Simulation summary

At the MS2 level, As1 Ba1 Fe2 P1 in I4mm (remark: doubtful: it includes the strain energy of another functional's geometry) shows a formation energy from the elements of -0.55 eV per atom. According to DFT-r2SCAN, CrRuCl6 (chromium ruthenium chloride) in R3 has a net spin moment of 0.25 μB/atom. At the DFT-PBEsol level, In2GaAs3 in Imm2 shows a ρ_calc of 5.517 g/cm3, a mean NN distance of 2.516 Å, a unit cell dimension a of 4.200 Å, a b-axis length of 12.61 Å, a c-axis length of 5.956 Å and an average nearest-neighbor distance at the 4-coordinate As site of 2.577 Å. At the SevenNet-l3i5 (machine-learned potential) level, GeSnO4 in Cmmm (+1.5% uniaxial strain along [010]) (remark: without LO-TO splitting) shows a highest-frequency Γ mode without LO–TO splitting of 734 1/cm.